Calculated properties

Formula & Space group & Theory & Result \\
\hline
LaCuAl3 & I4mm & GGA-PBEsol & logarithmic average phonon frequency ω$_{log}$ 18.3 meV; λ⟨ω²⟩ 116 meV² \\
Sc$_2$ON & R$\bar{3}$m & GGA-PBEsol & logarithmic average phonon frequency ω$_{log}$ 44.3 meV; London magnetic penetration depth of the defect-free crystal 39 nm; intrinsic coherence length ξ$_0$ 5018 nm; λ⟨ω²⟩ 764 meV² \\
LiPdBeAl & F$\bar{4}$3m & GGA-PBEsol & logarithmic average phonon frequency ω$_{log}$ 21.4 meV; London magnetic penetration depth of the defect-free crystal 29 nm; intrinsic coherence length ξ$_0$ 1114 nm; λ⟨ω²⟩ 429 meV² \\
LaTh$_2$ & I4/mmm & GGA-PBEsol & logarithmic average phonon frequency ω$_{log}$ 8.1 meV; London magnetic penetration depth of the defect-free crystal 46 nm; intrinsic coherence length ξ$_0$ 43 nm; superconducting gap anisotropy on the Fermi surface 27 %; λ⟨ω²⟩ 88 meV² \\
Cu$_2$ZrS$_4$ & P$\bar{3}$m1 & GGA-PBEsol & logarithmic average phonon frequency ω$_{log}$ 14.6 meV; London magnetic penetration depth of the defect-free crystal 75 nm; intrinsic coherence length ξ$_0$ 1475 nm; superconducting gap anisotropy on the Fermi surface 203 %; λ⟨ω²⟩ 185 meV² \\
HfCuSiAs & P4/nmm & GGA-PBEsol & logarithmic average phonon frequency ω$_{log}$ 22.3 meV; λ⟨ω²⟩ 145 meV² \\
TaRuRh$_2$ & P4/mmm & GGA-PBEsol & logarithmic average phonon frequency ω$_{log}$ 19.9 meV; London magnetic penetration depth of the defect-free crystal 38 nm; intrinsic coherence length ξ$_0$ 937 nm; λ⟨ω²⟩ 187 meV² \\
ZrSnTe & P4/nmm & GGA-PBEsol & logarithmic average phonon frequency ω$_{log}$ 15.4 meV; λ⟨ω²⟩ 38 meV² \\
NaSn$_2$Bi$_2$ & R$\bar{3}$m & GGA-PBEsol & logarithmic average phonon frequency ω$_{log}$ 4.2 meV; London magnetic penetration depth of the defect-free crystal 72 nm; intrinsic coherence length ξ$_0$ 194 nm; superconducting gap anisotropy on the Fermi surface 32 %; λ⟨ω²⟩ 50 meV² \\
LiSr$_2$PdH$_6$ & P4/mmm & GGA-PBEsol & logarithmic average phonon frequency ω$_{log}$ 48.1 meV; London magnetic penetration depth of the defect-free crystal 73 nm; intrinsic coherence length ξ$_0$ 285 nm; superconducting gap anisotropy on the Fermi surface 45 %; λ⟨ω²⟩ 3054 meV² \\
BaZn & Pm$\bar{3}$m & GGA-PBEsol & logarithmic average phonon frequency ω$_{log}$ 8.1 meV; London magnetic penetration depth of the defect-free crystal 48 nm; intrinsic coherence length ξ$_0$ 654 nm; λ⟨ω²⟩ 43 meV² \\
BaCa$_2$Au$_4$ & Immm & GGA-PBEsol & logarithmic average phonon frequency ω$_{log}$ 7.3 meV; λ⟨ω²⟩ 25 meV² \\
RaSr3 & Pm-3m & GGA-PBEsol & logarithmic average phonon frequency ω$_{log}$ 4.6 meV; λ⟨ω²⟩ 6 meV² \\
BaRu$_2$Sb$_2$ & I4/mmm & GGA-PBEsol & logarithmic average phonon frequency ω$_{log}$ 11.3 meV; λ⟨ω²⟩ 39 meV² \\
Zr$_2$Nb$_5$Zn & P4/mmm & GGA-PBEsol & logarithmic average phonon frequency ω$_{log}$ 13.7 meV; London magnetic penetration depth of the defect-free crystal 54 nm; intrinsic coherence length ξ$_0$ 27 nm; superconducting gap anisotropy on the Fermi surface 32 %; λ⟨ω²⟩ 279 meV² \\
BaSr$_2$ & I4/mmm & GGA-PBEsol & logarithmic average phonon frequency ω$_{log}$ 4.9 meV; λ⟨ω²⟩ 8 meV² \\